Simulation summary

Calculations on Cs4Si2As3P [Cm] with MACE-MPA-0 (machine-learned potential) yield a volume per atom of 35.0 Å³ per atom.
Calculations on a (11-20) film of Y2C (about 7 Å thick, with Lu for the outermost Y) with DFT-LDA yield a calculated electronic band gap of 0.00 eV.
Calculations on the zinc cadmium gallium oxide ZnCdGa4O8 [F-43m] with MACE-MPA-0 (machine-learned potential) yield a formation energy per atom of -1.85 eV atom⁻¹.
With DFT (PBEsol), we obtain for the (11-20) surface plane of tantalum niobium nitride TaNbN [P3m1] (7.8 Å film) a DOS within ~0.2 eV of EF of 0.624 states/eV per atom.